DFT results

Calculations on Ba4GeSeBr2 [P2/m] with HSE06 yield a calculated band gap of 0.22 eV.

With r2SCAN, we obtain for NaZnHP2O7 [P-1] an elastic constant (C44) of 34.5 GPa, an elastic constant (C55) of 28.0 GPa, an elastic constant (C66) of 48.2 GPa, an elastic constant (C14) of 4.8 GPa, an elastic constant (C15) of 2.7 GPa and an elastic constant (C16) of -2.7 GPa.

Calculations on AgVO2F2 [P21/m] with r2SCAN yield an electron density of states mass of 4.8 m_e, an effective density of conduction states at 300 K of 2.6e+20 per cm³, a distance to the next conduction band of 0.00 eV, a hole mass of 7.3 m_e, a hole density of states mass of 13 m_e and an effective density of valence states at 300 K of 1.2e+21 per cm³.

With r2SCAN+U shifted to the HSE06 gap, we obtain for CaInVF6 [P312] a refractive index at 589 nm (across c) of 1.60 and a refractive index at 589 nm (along c) of 1.58.